First-principles data

wurtzite Al0.67Sc0.33N(0001) thin-film capacitor with its top and bottom Pt(111) electrodes shorted together, 8 cation planes thick, ordered alloy with zigzag chains of the rarer cation, fcc Pt strained to fit the film, abrupt single-domain model, with Al in place of all the outermost cations at its top interface, polarized toward the top interface, planes counted from the interface that the polarization points away from | r²SCAN+rVV10 (remark: not checked against measurements) | cation ⟨q_Bader⟩ in cation layer 7: 2.23 e | cation ⟨q_Bader⟩ in cation layer 8: 2.34 e